Compound; Symmetry; System; Method; Remark; Result
LaY₄Al₂; -; (112̄0)-oriented slab, roughly 8 angstroms thick, using the ordered phase's crystallographic axes, outermost aluminum atoms replaced by cadmium; PBEsol; -; near-Fermi-level density of states (DOS, window half-width ≈ 0.2 eV) 1.198 states/eV per atom
orthorhombic In₂AlSb₃(010) surface; Imm2, No. 44; 6.8 Å thick film; HSE06; -; computed bandgap 0.73 eV
Y4CNO2; I4/mmm; neutral C vacancy, 32-atom cell, from the pure elements; SOGGA; doubtful: it includes the strain energy of another functional's geometry; E_f 1.14 eV
tetragonal Rh₃Zn; I4/mmm, No. 139; substitutional In impurity at the Zn site (In_{Zn}), 1 of 8 replaced; r2SCAN; -; "unit-cell edge length a 3.812 angstrom; c-axis length 7.585 angstrom; mean distance between the dopant and its 12 nearest neighbours 2.737 angstrom; volume change per atom 1.407 %"
PdPt3Ni6; Pm; -; r2SCAN; -; net spin moment 0.63 Bohr magnetons per atom
ilmenite-type ZnTiO₃; -; substitutional Ag impurity at the Zn site (Ag_{Zn}), 1 of 8 replaced; r2SCAN; -; substitutional energy 3.98 eV
monoclinic In₂GeTe₆; C2/c, No. 15; -; r2SCAN; -; "directionally averaged hole effective mass (harmonic mean) 1.105 m_e; GH 6.46 GPa; VRH-averaged elastic modulus E 16.34 GPa; Poisson's ratio (Voigt–Reuss–Hill average) 0.266; polycrystalline longitudinal elastic wave velocity vl 2.046 km s⁻¹"
stibnite (Sb₂S₃); -; substitutional vanadium impurity at the Sb site (3-fold site), 1 of 16 replaced; PBEsol; -; "net μ_spin per cell 2 μ_B; maximum spin magnetic moment on a single atom 2.215 μ_B"